Computed values

Crystal  Symmetry  Functional  V/N [Å^3/atom]
TiCoNi2Al4  P4/mmm  PBEsol  12.6
Ti4AuAl3  No. 123  SevenNet-l3i5 (machine-learned potential)  16.4